Computed values

formula & system & functional & remark & result \\
\hline
reaction TiClBr$_3$(g) + e⁻ → TiBr$_3$⁻(g) + Cl(g) & - & ωB97M-V//ωB97X-D3(BJ) & not checked against measurements; unsure, as CCSD(T) disagrees & thermodynamic energy threshold E$_{thr}$ at 0 K 1.15 eV \\
amorphous SiO2 with 4.1 OH per nm² & reaction Mo(CO)6 → Mo(CO)5* + CO at a full inhibitor layer of 1,2,4-triazole (bound by triazole + OH* → C2H2N3* + H2O; 3.4 per nm²), less one molecule per cell,, 1.45 nm² cell, gas at 10 Pa & transition-state theory on ωB97M-V//r²SCAN+rVV10 & not checked against measurements; one patch of a glass that a learned potential made; the slab has a lower form; with estimated vibrations & log10 of the surface reaction rate constant relative to the adsorbed state, k in s⁻¹, T = 250 °C -3.6 \\